Formula & Space group & System & Theory & Remark & Result \\
\hline
bond scission of adsorbed NHN that gives NH* and N* on molybdenum (111) & - & - & rev-vdW-DF2 & this method missed its lab check & activation energy from the adsorbed reactant 0.08 eV \\
bare, flat fcc Rh(100) surface & - & smallest surface unit cell & PBEsol + Boltzmann transport & the same calculation in r2SCAN missed its lab check & drift-momentum loss fraction 1 − p on electron scattering (specular = 0) 0.399; thickness-normalized surface resistivity contribution, Δρ·t per surface, thick film 2.67 μΩ cm nm; pre-relaxation diffuseness 1 - p of electron scattering (0 if perfectly specular) 0.407; fully diffuse value of one surface's contribution to (ρ − ρ0)d in a thick film 6.70 μΩ cm nm \\
β-Si3N4 & P63/m & carbon atom occupying a nitrogen lattice site next to the hydrogen interstitial (C_N–H_i), charge 0, Cs symmetry, local vibrational mode: the 2nd highest of 2, a bend or wag of H across its bond to C & DFT (r2SCAN) & may lie within the host's longitudinal optical band & KE(defect H)/KE(mode) 0.73; KE(defect C)/KE(mode) 0.19; polar angle θ of the displacement relative to c (defect H) 90 degrees \\
the aqueous oxidation of the Si-Si bond of SiF-Si at a corner of a ten-atom cage cut from silicon and capped with H, as on a (111) face (a cluster model of silicon) by HO2⁻ & - & 3 further explicit waters, etchant at 1 mol/L, multistep oxidation & ωB97M-V/SMD//B3LYP-D4 & this method missed its lab check; no saddle was found, so a constrained structure stands in for it & ΔG‡ of TS2 (Si–Si scission, 25 °C) measured from the separated reactants 10.8 kJ mol⁻¹ \\
hydroxylated monoclinic-phase ZrO2 (-111), bridging OH site density 4.5 per nm² & - & reaction O-H* + TiCl4 → O-TiCl3* + HCl (first ligand exchange), surface supercell of 1.33 nm² & r²SCAN+rVV10 & - & new Ti-O bond length in the product 1.70 angstrom \\
GaP & - & germanium atom occupying a phosphorus lattice site (Ge_P), net charge -1 e & DFT (r2SCAN) & - & shortest Ge–Ga distance around Ge (×4) 2.37 angstrom; Ge–Ga stretching force constant for the 4 nearest Ga neighbors 8.4 eV/Å² \\
interstitial Ca atom in a-SiC:H with 42% H & - & charge state +2, EF at midgap, averaged over the lowest-energy site of each cell & DFT (r2SCAN) & not checked against measurements; the glass is a bond-switching model & solution energy referenced to bulk Ca 1.00 eV; E_sol vs. isolated Ca atom -1.10 eV \\
2-atom Rh cluster on bare Si0.5Ge0.5(100), with buckled dimers (p(2×2)) & - & lowest energy found, reactions with the surface allowed & DFT-PBEsol & the same calculation in r2SCAN+rVV10 missed its lab check; an atom lies within the surface; includes the cost of raising sunken adatoms to the surface; it reacts with the surface, and a lower structure may well be missing & island binding energy per atom with respect to well-separated adatoms (> 0 if bound) -0.04 eV \\
an isolated pair of neutral Mn and Mo atoms & - & lowest electronic state found, classical scattering by the repulsive part of the potential, Mn striking Mo at rest, by laboratory energy & scalar-relativistic r²SCAN & not checked against measurements & nuclear stopping cross-section Sn(E) at E = 157 eV 256 eV Å²; nuclear stopping cross-section Sn(E) at E = 472 eV 505 eV Å²; nuclear stopping cross-section Sn(E) at E = 1573 eV 979 eV Å²; nuclear stopping cross-section Sn(E) at E = 4718 eV 1540 eV Å² \\
InAs & F-43m & N_As at the (110) APB, after a lateral shift from the ideal structure, charge state 0 & HSE06 on r²SCAN geometries & not checked against measurements; the reference site may not be converged & segregation energy at the site closest to the fault plane (negative = bound) 0.215 eV; segregation energy at the lowest-energy site near the fault (negative = bound) -0.180 eV \\
F-43m 3C-SiC with In impurities filling 3.12% of the C sites (N_In = 1.5×10²¹ cm⁻³) & - & neutral dopants in a periodic supercell, undoped r2SCAN lattice parameters, without SOC & HSE06 on r²SCAN geometries & not checked against measurements & calculated mean energy of the lowest majority-spin impurity band in the gap (above the valence band edge) 1.23 eV; calculated bottom of the lowest majority-spin impurity band in the gap (above the valence band edge) 1.23 eV; calculated top of the lowest majority-spin impurity band in the gap (above the valence band edge) 1.93 eV; filling of the lowest majority-spin dopant-induced band inside the gap 100 %; share on In of the lowest majority-spin impurity band in the gap 32 %; share on In's neighbors of the lowest majority-spin impurity band in the gap 28 % \\
solution-phase exchange [WO3(OH)]⁻ + H4SiO4 ⇄ [WO3(H3SiO4)]⁻ + H2O (solvent: water) & - & ligand, in any protonation state: silicate & r²SCAN-D4/SMD//B3LYP-D4 with 12 explicit outer waters & not checked against measurements, and ωB97M-V/SMD's mean absolute error on binding constants is 1.8 log units & log_10 K (25 °C) 1.5 \\
AlN(0001) slab in which three of every four top aluminum atoms carry NH2 and the fourth carries NH3 & - & reaction N-H* + MoO2Cl2 → N-MoO2Cl* + HCl, supercell area of 1.00 nm² & ωB97M-V//r²SCAN+rVV10 & r2SCAN+rVV10 missed its lab check on barriers; a higher saddle may lie on the way; a lower path may exist; other bonds change too; the polar slab has an unscreened field; the saddle may be that of another motion & energy of the transition state with respect to the separated reactants -0.04 eV \\
octafluorocyclobutane adsorbed on bare Pt(111) & - & coverage 0.94 per nm², intact & r²SCAN+rVV10 & - & net charge of the adsorbed species by Bader partitioning -0.06 e; change in surface work function due to the adsorbate -0.17 eV \\
the aqueous cleavage of the Ge-O bond of GeH3-OH by HF2⁻ & - & 3 further explicit waters, etchant at 1 mol/L, associative path & ωB97M-V/C-PCM//B3LYP-D4 & this method missed its lab check; no saddle was found, so a constrained structure stands in for it & Gibbs free energy of the first transition state (Ge-F bond formation and H transfer) relative to the separated reactants at 25 °C 64.6 kJ mol⁻¹; Gibbs free energy of TS2 (Ge–O bond cleavage) relative to the separated reactants at 25 °C 39.3 kJ mol⁻¹ \\
isolated Si adatom on Ni(111) & - & - & RPBE & the same calculation in r2SCAN+rVV10 missed its lab check on barriers & adatom migration barrier for hopping in the most favourable direction 0.110 eV \\
gaseous SCl & - & name: sulfur monochloride & CCSD(T)//ωB97X-D3(BJ) & - & adiabatic ionization potential 9.59 eV; adiabatic electron affinity 2.49 eV \\
Ti substituting for Rh at the Σ3 (112)[1-10] symmetric tilt grain boundary in CsCl-type RhAl & - & one solute atom per 0.87 nm² & DFT-PBEsol & not checked against measurements & segregation energy at the most stable site, relative to a substitutional site in bulk RhAl (negative = favorable segregation) -0.71 eV \\
amorphous SiO2 surface bearing 4.1 OH groups per nm² & - & reaction O-H* + Hf(NEtMe)4 → O-Hf(NEtMe)3* + HNEtMe (Hf(NEtMe)4 = tetrakis(ethylmethylamido)hafnium) at a full inhibitor layer of trimethoxy(propyl)silane (bound by Si(nPr)(OMe)3 + H* → SiC5H13O2* + CH4O; 2.8 per nm²), less one molecule per cell,, 1.45 nm² surface unit cell, gas-phase pressure of 10 Pa & transition-state theory on rev-vdW-DF2//r²SCAN+rVV10 & not checked against measurements; crowded by its periodic images; from a constrained structure, not a true saddle; one patch of a glass that a learned potential made; the slab has a lower form; with estimated vibrations & Arrhenius activation energy of the surface reaction starting from the adsorbed state at 250 °C 0.26 eV; log k (base 10, k in s⁻¹) for the surface reaction from the adsorbed state at 250 °C 6.2 \\
diamond cubic Si & Fd-3m & Tc on Si's site, charge +1, spin 1, about Td symmetry, nucleus: Si with 3 Si at 2.36 Å and 1 Tc at 2.42 Å, 2.42 Å from the atom with the most spin, mean of 4 alike & DD-PBE0 on HSE06 geometries & not fully relaxed; the isotropic part lacks core polarization & ²⁹Si Fermi contact term 24.0 MHz; ²⁹Si anisotropic hyperfine parameter b (with A∥ = a + 2b) 1.48 MHz \\
bare TiN(100) versus amorphous SiO2 with 4.1 OH per nm² & - & initial uptake of tricarbonyl(trimethylenemethane)ruthenium after the inhibitor 1,2,4-triazole (100 Pa; a full layer wherever it stays), 10 Pa precursor partial pressure & transition-state theory on optB88-vdW//r²SCAN+rVV10 (no better than guessing on published processes) & r2SCAN+rVV10 missed its lab check on sticking probabilities; first steps on ideal surfaces, not a film's selectivity; one patch of a glass that a learned potential made; the limits are for a further step that takes 1 s or no time; the reference surface relaxed to a lower form; the slab has a lower form; this approach missed its lab check on selectivity; uptake on TiN(100) may be too low & lower-bound log₁₀ uptake-rate ratio, TiN(100)/SiO2, at 250 °C -5.8; upper limit of lg(R_TiN(100)/R_SiO2) at T = 250 °C -3.6 \\
CuS2 & Pnnm & - & DFT (r2SCAN) & - & length of lattice vector a 4.705 angstrom; b lattice parameter 5.8125 angstrom; lattice parameter c 3.5901 angstrom \\
D024 TiPt3 & - & r²SCAN geometry & PBEsol + Boltzmann transport with a constant mean free path & the same calculation in r2SCAN missed its lab check & normal Hall coefficient at 295 K (low field along a, negative for n-type conduction) 8.47 ×10⁻¹⁰ m³/C; low-field ordinary Hall coefficient RH at 295 K for B ∥ c 46.2 ×10⁻¹⁰ m³/C; ordinary Hall coefficient R0 in the weak-field limit at 295 K, averaged over directions (negative for electron-like carriers) 21.1 ×10⁻¹⁰ m³/C \\
gaseous MoO2Et2 & - & - & PBE0-D3(BJ) & - & central-atom-to-ligand Mo-O distance 1.676 angstrom; central-atom-to-ligand Mo-C distance 2.105 angstrom; IAO charge on the central Mo 1.60 e; q(Mo) of the central atom from Bader analysis 2.33 e \\
gaseous CuS & - & name: copper monosulfide & CCSD(T)//ωB97X-D3(BJ) & not checked against measurements & ionization energy without geometry relaxation 8.56 eV; adiabatic ionization potential 8.57 eV; VEA 2.04 eV; adiabatic electron affinity 2.06 eV; VDE (anion) 2.05 eV \\
bixbyite In2O3 & - & chlorine atom occupying an oxygen lattice site next to a vacancy on the oxygen sublattice (Cl_O–V_O), minimum-energy geometry along the jump path & DFT (r2SCAN) & a rival form or path lies close; not checked against measurements & ΔV_rel (q = +3, EF = EV) 15.9 Å^3; V_rel (q = +3, EF = CBM) 32.1 Å^3 \\
4H-SiC & P63mc & cobalt interstitial (Co_i), 4H polytype, charge 0, spin 1/2, about Cs symmetry, nucleus: C with 4 Si at 1.84 to 1.97 Å and 1 Co at 2.03 Å, 2.03 Å from the atom with the most spin & DD-PBE0 on HSE06 geometries & this charge is never the stable one & A_iso(¹³C) 3.56 MHz; dipolar ¹³C hyperfine coupling constant T (A∥ = a_iso + 2T) -2.16 MHz; atomic spin population (Voronoi partitioning) 0.018 electrons \\
N on O's site in amorphous Ga2O3 & - & at an O site originally bonded to Ga at 1.86 Å, Ga at 1.86 Å, Ga at 1.91 Å & DFT (r2SCAN) & a learned potential made the glass; not checked against measurements, and a related check on crystals missed; a single hole may be bound too weakly; one site in one model & trap depth Ec − Et (−1/0) 1.46 eV; trap level Et − Ev (−1/0) 1.04 eV \\
amorphous gallium-zinc oxide (1:1 Ga:Zn) & - & Zn atom (bonded to 4 O; 3.05 Å from the defect) at an O vacancy holding two H (charge +2; as one H on metal and a hydroxyl; the missing O was bonded to 2 Ga and 1 Zn; nearest metals Ga at 1.7 Å, Ga at 2.1 Å, Zn at 2.2 Å, Zn at 3.3 Å and Zn at 3.5 Å) & DFT (r2SCAN) & not checked against measurements; a learned potential made the glass; without the cell's charged background, about 0.2 eV higher per unit of positive charge; with the core hole its sign may differ & ΔEB(Zn 1s, initial state) with respect to the pristine-film Zn average 0.57 eV; Zn 1s binding energy shift in the initial-state approximation, relative to the same atom without the defect 0.09 eV \\
Ne + Sb system (two neutral atoms in free space) & - & lowest-lying state found, measured from the free-atom dissociation limit & scalar-relativistic Hartree-Fock & not checked against measurements & pair potential V(r) at r = 1.8 Å 4.779 eV; pair potential V(r) at r = 2 Å 2.916 eV; pair potential V(r) at r = 2.2 Å 1.717 eV; pair potential V(r) at r = 2.4 Å 1.003 eV; pair potential V(r) at r = 2.6 Å 0.581 eV; pair potential V(r) at r = 2.8 Å 0.333 eV \\
Pca2₁ ZrO2 with 6.25% Ga on cation sites and 3.12% F on anion sites & - & unstressed, one Zr30Ga2O62F2 special quasi-random structure, single-domain, long axis labelled 1, positive 3 along the polarization relative to the fluorite parent phase & r²SCAN+rVV10 & not checked against measurements & stiffness coefficient C11 328 GPa; stiffness coefficient C22 371 GPa; stiffness coefficient C33 380 GPa; stiffness coefficient C23 126 GPa; stiffness coefficient C13 99 GPa; stiffness coefficient C12 121 GPa \\
α-Al2O3 & - & nitrogen atom occupying an oxygen lattice site next to a vacancy on the oxygen sublattice (N_O–V_O), net charge -1 e & DFT (r2SCAN) & - & 2-atom average of the Al net atomic charge (Bader) at 1.5 Å from the defect center 2.45 e; net Bader charge of one aluminum atom located 2.2 Å from the centre of the defect 1.90 e; net Bader charge of one oxygen atom located 2.2 Å from the centre of the defect -1.70 e; net Bader charge of one aluminum atom located 2.3 Å from the centre of the defect 2.49 e; 2-atom average of the O net atomic charge (Bader) at 2.4 Å from the defect center -1.69 e; net Bader charge of one aluminum atom located 2.8 Å from the centre of the defect 1.72 e \\